First-principles data

| formula | space group | case | method | result |
|---|---|---|---|---|
| Ga3Al3N4P2 | Cm | -3.6% biaxial strain in the (001) plane | rev-vdW-DF2 | density of states within about 0.4 eV of the Fermi level 0.050 states/eV per atom |
| orthorhombic Ba₂O₆PbTi | Amm2, #38 | +2.4% biaxial strain in the (100) plane | PBE | hole mass (harmonic mean over directions) 1.288 m_e |
| trigonal ReS₄Se₄W₃ | P3m1, #156 | - | r²SCAN+D3(BJ) | density of states within about 0.4 eV of the Fermi level 0.240 states/eV per atom |
| rhombohedral Ca₃O₅Zn₂ | R3̄m, #166 | - | PBEsol | density 4.652 g/cm³; mean distance to the nearest neighbour 2.254 Å; lattice constant a 3.254 Å; lattice constant c 38.64 Å; mean distance from the Ca site to its 6 nearest neighbours 2.330 Å |